[DFT (r2SCAN)] La2NiPtO6 in C2/m, #12, neutral Pt antisite on the La site, 30 atoms per supercell (remark: not the ground state; doubtful): M_tot per cell = 7 Bohr magnetons
[DFT (r2SCAN)] Ag3NbSe2Te2 in Cmm2, Zn substituting for Ag (site 2 of 2), 1 in 12: M_tot per cell = 1 Bohr magnetons, largest atomic spin magnetic moment = 0.365 Bohr magnetons
[HLE16] ScIn3Al4N8 in C2, #5, C replacing N (site 1 of 4), site fraction 1/16: M_tot per cell = 0.999 Bohr magnetons, largest atomic spin magnetic moment = 0.393 Bohr magnetons
[DFT (r2SCAN)] MoGaO4 in I41md, neutral H interstitial, 36-atom cell: M_tot per cell = 7 Bohr magnetons, largest atomic spin magnetic moment = 1.018 Bohr magnetons
[DFT (PBEsol)] Cd2Zn2SeTe3 in P-4m2, #115, Bi replacing Te (next to 4 Cd), site fraction 1/12 (remark: doubtful): M_tot per cell = 0.333 Bohr magnetons, largest atomic spin magnetic moment = 0.088 Bohr magnetons
[vdW-DF-C09] TiGeO4 in Pmmm, #47, N replacing O (next to 3 Ge), 6.25% N doping: M_tot per cell = 1 Bohr magnetons, largest atomic spin magnetic moment = 0.830 Bohr magnetons
[DFT-LDA] wurtzite-derived BeSiN2, Bi replacing Si, site fraction 1/16: M_tot per cell = 0.999 Bohr magnetons, largest atomic spin magnetic moment = 0.160 Bohr magnetons
[optPBE-vdW] Mg3Ga2GeO8 in Cm, #8, neutral Mg antisite on the Ga site (site 2 of 2), 28 atoms per supercell: M_tot per cell = 0.999 Bohr magnetons, largest atomic spin magnetic moment = 0.420 Bohr magnetons
[DFT (PBEsol)] Gd2Ti2O7 in Fd-3m, Ca substituting for Gd, 1 in 8: M_tot per cell = 48 Bohr magnetons, largest atomic spin magnetic moment = 6.736 Bohr magnetons
[DFT (r2SCAN)] Mg2MoInO6 in R3, #146, Li replacing Mg (site 1 of 2), site fraction 1/8: M_tot per cell = 3 Bohr magnetons, largest atomic spin magnetic moment = 0.522 Bohr magnetons
[DFT (r2SCAN)] high-pressure δ-V2O5, Rh replacing vanadium, 12.5% Rh doping: M_tot per cell = 2 Bohr magnetons, largest atomic spin magnetic moment = 0.771 Bohr magnetons
[DFT (r2SCAN)] CaGa4O7 in C2/c, #15, W replacing Ca, site fraction 1/4 (remark: doubtful: the moment doesn't fit the electron count, so bands are partly filled on this k-mesh): M_tot per cell = 3.037 Bohr magnetons, largest atomic spin magnetic moment = 1.617 Bohr magnetons
[DFT (r2SCAN)] Sc2BiSbTe6, P substituting for Te (site 1 of 6) in a sheet, 1 in 12 (remark: doubtful): M_tot per cell = 1 Bohr magnetons
[DFT (r2SCAN)] BaMgTe2O7 in Ama2, #40, Sb replacing Te (4-fold site), site fraction 1/12 (remark: doubtful: the cell isn't fully relaxed): M_tot per cell = 1 Bohr magnetons, largest atomic spin magnetic moment = 0.154 Bohr magnetons
[DFT (r2SCAN)] hexagonal BaFeO3, neutral Ba vacancy (site 1 of 2), 30 atoms per supercell: M_tot per cell = 22 Bohr magnetons, largest atomic spin magnetic moment = 3.794 Bohr magnetons
[vdW-DF-C09] BiInMn2O6 in R3, Sb substituting for Bi, 1 in 4: M_tot per cell = 34 Bohr magnetons, largest atomic spin magnetic moment = 4.363 Bohr magnetons
[SOGGA] Gd2ZnO4 in C2/m, #12, neutral Gd vacancy (site 2 of 2), 28 atoms per supercell: M_tot per cell = 46 Bohr magnetons, largest atomic spin magnetic moment = 6.749 Bohr magnetons
[DFT (PBEsol)] half-Heusler TiPtGe in F-43m, #216, Rh replacing Ge, site fraction 1/8 (remark: doubtful): M_tot per cell = 0.333 Bohr magnetons, largest atomic spin magnetic moment = 0.152 Bohr magnetons
[DFT (PBEsol)] Fr2ZnTe2 in C2/c, #15, neutral Zn vacancy, 30 atoms per supercell: M_tot per cell = 2 Bohr magnetons, largest atomic spin magnetic moment = 0.230 Bohr magnetons
[DFT (PBEsol)] Na6P2SbSe7 in R3m, #160, dopants on mutually distant sites (remark: doubtful): M_tot per cell = 0.188 Bohr magnetons, largest atomic spin magnetic moment = 0.077 Bohr magnetons, pair interaction energy (negative = attractive) = -0.108 eV
[DFT (r2SCAN)] Ga2S2Te in I41md, #109, Ca replacing Ga, 4.17% Ca doping: M_tot per cell = 1 Bohr magnetons, largest atomic spin magnetic moment = 0.296 Bohr magnetons
[PBEsol+SOC] Sc2GeO5 in C2/c, #15, neutral Sc vacancy (site 3 of 3), 48 atoms per supercell: M_tot per cell = 2.997 Bohr magnetons, largest atomic spin magnetic moment = 0.622 Bohr magnetons, largest single-atom μ_orb (magnitude) = 0.005 Bohr magnetons
[BEEF-vdW] FeCoSn4 in I422, #97, neutral Sn vacancy, 24 atoms per supercell (remark: doubtful): M_tot per cell = 10.33 Bohr magnetons
[mBJ] cubic perovskite RbCaH3, Y replacing Ca, 12.5% Y doping (remark: doubtful): M_tot per cell = 0.000 Bohr magnetons, largest atomic spin magnetic moment = 0.000 Bohr magnetons